r²SCAN gives rhombohedral KMg4As3 (R-3m) a calculated direct band gap of 1.344 eV.
GGA-PBEsol predicts that tetragonal Ba2PrRuO6 (P4/mmm) (+3% [100] uniaxial strain) (remark: doubtful) has a magnetic moment per atom of 0.26 Bohr magnetons per atom.